Simulation summary

Within PBE, trigonal GeMo3C3Sn (P3m1) (at a pressure of 5 GPa) is found to have a relative change in volume ΔV/V0 of -4.078 %.
tetragonal lutetium nickel borocarbide (LuNi2B2C) (I4/mmm) (at a pressure of 2 GPa) was studied in PBE, where its relative change in volume ΔV/V0 equals -1.023 %.